DFT results

YSc₃Al₈ (space group P3m1, #156) by r2SCAN → reflectance (450 nm) 55 %, reflectance (550 nm) 56 %, reflectance (633 nm) 59 %, reflectance (650 nm) 58 %